Computed values

* C (Fd3̄m), In_C, charge +1, spin 1, about C3v symmetry, nucleus: C with 4 C at 1.48 to 1.56 Å, 1.48 Å from the atom with the most spin, mean of 3 alike: PBEsol on HSE06 geometries isotropic ¹³C hyperfine coupling a -4.65 MHz, axial ¹³C hyperfine coupling b (A∥ = a + 2b) 1.10 MHz, net spin on the atom (in its Voronoi cell) 0.011 electrons
* (0001)-oriented α-Al₂O₃ with its surface hydroxylated to 15.3 bridging OH per nm², F atom (in a molecule with no bond to the surface; bonded to Cl; accepting 2 H bonds from O; one of 2 alike) of intact adsorbed ClF3, θ = 0.73 nm⁻²: PBEsol ΔSCF on r²SCAN+rVV10 geometries (remark: not checked against measurements; less sure, as electrons probably drifted into a level that the hole pulls down) core-level F 1s binding-energy shift (relative to F bonded to Cl in gaseous ClF3, F-Cl 1.71 Å) -3.06 eV